{"compound": "Sc-substituted polar orthorhombic HfO2 with Sc on 6.25% of cation sites and 1.56% of the O sites vacant to compensate it", "system": "(111) film at -1% biaxial strain, one quasi-random Hf30Sc2O63 cell, uniform polarization reversal through the tetragonal structure", "method": "LDA", "remark": "not checked against measurements", "switching barrier [meV per formula unit]": 57.2, "energy of the reversed state relative to the start, with the dopants left in place [meV per formula unit]": 4.0, "spontaneous polarization (half the charge switched along c) [μC/cm²]": 54.6}
{"compound": "La-substituted polar orthorhombic ZrO2 with La on 6.25% of cation sites and 1.56% of the O sites vacant to compensate it", "system": "(001) film at +1% biaxial strain, one quasi-random Zr30La2O63 cell, lowest unconstrained path found for polarization reversal in 32 formula units", "method": "HSE06 on r²SCAN+rVV10 geometries", "remark": "not checked against measurements", "switching barrier [meV per formula unit]": 8.9}
{"compound": "Mg-substituted polar orthorhombic HfO2 with Mg on 6.25% of cation sites and 3.12% of the O sites vacant to compensate it", "system": "(111) film at +2% biaxial strain, one quasi-random Hf30Mg2O62 cell, uniform polarization reversal with the polar and spacer layers swapping roles", "method": "r²SCAN", "remark": "not checked against measurements; another path to the same state is lower", "switching barrier [meV per formula unit]": 62.7}
{"compound": "indium-doped wurtzite ZnO (12.5% of the cation sites) with 6.25% compensating cation vacancies", "system": "stress-free, one quasi-random Zn39In6O48 cell, lowest unconstrained path found for polarization reversal in 48 formula units", "method": "r²SCAN", "remark": "not checked against measurements", "switching barrier [meV per formula unit]": 43.6}
{"compound": "wurtzite AlN with 16.7% Fe on the cation sublattice", "system": "stress-free, one quasi-random Al40Fe8N48 cell, uniform polarization reversal through the layered hexagonal structure", "method": "r²SCAN+rVV10", "remark": "not checked against measurements; an electronic state is unsure", "switching barrier [meV per formula unit]": 199.6, "energy of the reversed state relative to the start, with the dopants left in place [meV per formula unit]": -0.1, "spontaneous polarization (half the charge switched along c) [μC/cm²]": 125.4}
{"compound": "polar orthorhombic (Pca21) Hf0.5Zr0.5O2", "system": "(101) film at -2% biaxial strain, one quasi-random Hf16Zr16O64 cell, uniform polarization reversal with oxygen crossing the cation planes, through Pbcm", "method": "r²SCAN", "remark": "not checked against measurements", "switching barrier [meV per formula unit]": 139.7, "spontaneous polarization (half the charge switched along c) [μC/cm²]": 66.9}
{"compound": "polar Pca2₁ phase of HfO2 with 3.12 cat.% Ba and 3.12 cat.% W", "system": "stress-free, one quasi-random Hf30BaWO64 cell, lowest unconstrained path found for polarization reversal in 32 formula units", "method": "PBEsol", "remark": "not checked against measurements", "switching barrier [meV per formula unit]": 41.6}
{"compound": "wurtzite BeO with Zn on 16.7% of the cation sites", "system": "stress-free, one quasi-random Be40Zn8O48 cell, lowest unconstrained path found for polarization reversal in 48 formula units", "method": "PBEsol", "remark": "not checked against measurements", "switching barrier [meV per formula unit]": 56.9}
{"compound": "w-ZnS", "system": "stress-free, lowest unconstrained path found for polarization reversal in 48 formula units", "method": "r²SCAN", "remark": "not checked against measurements", "switching barrier [meV per formula unit]": 80.9}
{"compound": "Gd-substituted polar orthorhombic HfO2 with Gd on 6.25% of cation sites and 1.56% of the O sites vacant to compensate it", "system": "(111) film at +2% biaxial strain, one quasi-random Hf30Gd2O63 cell, lowest unconstrained path found for polarization reversal in 32 formula units", "method": "HSE06 on r²SCAN+rVV10 geometries", "remark": "not checked against measurements", "switching barrier [meV per formula unit]": 42.2}
{"compound": "polar orthorhombic (Pca21) HfO2 with Sc on 12.5% of the cation sites and compensating vacancies on 3.12% of the O sites", "system": "(111) film at -2% biaxial strain, one quasi-random Hf28Sc4O62 cell, uniform polarization reversal through the tetragonal structure", "method": "r²SCAN", "remark": "not checked against measurements; includes an atom's hop to another site; the tetragonal structure is distorted", "switching barrier [meV per formula unit]": 58.2, "energy of the reversed state relative to the start, with the dopants left in place [meV per formula unit]": 17.3, "spontaneous polarization (half the charge switched along c) [μC/cm²]": 51.1}
{"compound": "polar orthorhombic (Pca21) ZrO2 with Se on 1.56% of the anion sites", "system": "stress-free, Zr32O63Se cell, uniform polarization reversal with the polar and spacer layers swapping roles", "method": "PBEsol", "remark": "not checked against measurements", "switching barrier [meV per formula unit]": 52.5, "energy of the reversed state relative to the start, with the dopants left in place [meV per formula unit]": 23.6, "spontaneous polarization (half the charge switched along c) [μC/cm²]": 52.8}